DFT results

polar o-ZrO2 with 6.25% of the cations replaced by Fe and 1.56% of the O sites left vacant as compensation, stress-free, one quasi-random Zr30Fe2O63 cell | r2SCAN+rVV10 | calculated density: 5.934 g/cc | effective IR-active phonon frequency: 294 1/cm
Al3Ta (tantalum trialuminide) (I4/mmm), random distribution of Al on the Ta sublattice, D022 structure, 6.2 per 100 lattice sites, or 25% of the Ta sites | DFT (PBEsol) | theoretical density: 5.86 g/cc | volume change relative to the perfect crystal with the same number of lattice sites (uncertainty at least 0.5 percentage points): 1.5 %
Be/Si co-substituted wurtzite GaN with cation-site fractions of 16.7% Be and 16.7% Si, stress-free, one quasi-random Ga32Be8Si8N48 cell | r2SCAN+rVV10 | calculated density: 5.362 g/cc | effective polar-mode frequency perpendicular to the c-axis: 569 1/cm | effective polar phonon frequency along c: 557 1/cm
Ce-alloyed polar Pca2₁ Hf0.5Zr0.5O2 with Ce on 6.25% of cation sites, (111) film at +2% biaxial strain, one quasi-random Hf15Zr15Ce2O64 cell | r2SCAN+rVV10 | calculated density: 7.978 g/cc | effective IR-active phonon frequency: 279 1/cm
wurtzite AlN with Mg on 8.33% of the cation sites and Sn on 8.33% of the cation sites, stress-free, one quasi-random Al40Mg4Sn4N48 cell | r2SCAN+rVV10 | calculated density: 3.692 g/cc | effective polar-mode frequency perpendicular to the c-axis: 639 1/cm | effective polar phonon frequency along c: 575 1/cm
monoclinic (P21/c) HfO2 with uncompensated vacancies on 3.12% of the O sites, stress-free, Hf32O62 cell | r2SCAN+rVV10 | calculated density: 10.192 g/cc | effective IR-active phonon frequency: 351 1/cm
GaN:As (wurtzite, 8.33% of anion sites substituted), stress-free, Ga48N44As4 cell | r2SCAN+rVV10 | calculated density: 6.135 g/cc | effective polar-mode frequency perpendicular to the c-axis: 528 1/cm | effective polar phonon frequency along c: 494 1/cm
solid phase of ZnCl2, framework structure, space group I-42d, 2 formula units per primitive cell | rev-vdW-DF2 | calculated density: 3.066 g/cc | lattice constant a: 5.347 Å | lattice constant c: 10.329 Å | lowest Γ-point optical phonon wavenumber: 76 1/cm
amorphous W2C | r2SCAN meta-GGA (remark: not checked against measurements; a learned potential made the glass) | density: 16.52 g/cm³ | rough bulk modulus: 310 GPa
polar orthorhombic (Pca21) HfO2 with Ti on 12.5% of the cation sites, (001) film at 0% biaxial strain, one quasi-random Hf28Ti4O64 cell | r2SCAN+rVV10 | calculated density: 9.907 g/cc | effective IR-active phonon frequency: 291 1/cm
Y-doped wurtzite Al0.67Sc0.33N with Y on 16.7% of cation sites, (0001) film at +1% biaxial strain, one quasi-random Al24Sc16Y8N48 cell | r2SCAN+rVV10 | calculated density: 3.772 g/cc | effective polar-mode frequency perpendicular to the c-axis: 547 1/cm | effective polar phonon frequency along c: 398 1/cm
solid C12H26Br2GeN2 (SMILES CC1C(C)[N](C(C)(C)C)[Ge]([Br])([Br])[N]1C(C)(C)C), molecular crystal, space group P21/c, 4 formula units per primitive cell, hypothetical packing copied from the Si analogue, an ordered model of a disordered crystal | rev-vdW-DF2 | calculated density: 1.675 g/cc | lattice parameter along the unique axis: 15.575 Å
wurtzite AlN with Ca on 8.33% of the cation sites and Zr on 8.33% of the cation sites, stress-free, one quasi-random Al40Ca4Zr4N48 cell | r2SCAN+rVV10 | calculated density: 3.505 g/cc | effective polar-mode frequency perpendicular to the c-axis: 611 1/cm | effective polar phonon frequency along c: 534 1/cm
polar orthorhombic ZrO2 (space group Pca2₁), (011) film at -3% biaxial strain | r2SCAN+rVV10 | calculated density: 6.231 g/cc | effective IR-active phonon frequency: 318 1/cm
polar o-ZrO2 with 6.25% of the cations replaced by In and 1.56% of the O sites left vacant as compensation, stress-free, one quasi-random Zr30In2O63 cell | r2SCAN+rVV10 | calculated density: 6.056 g/cc | effective IR-active phonon frequency: 303 1/cm
a-Zr2Al2O7, over 5 cells of 110 atoms | r2SCAN+rVV10 (remark: a learned potential made the glass) | density: 4.66 g/cm³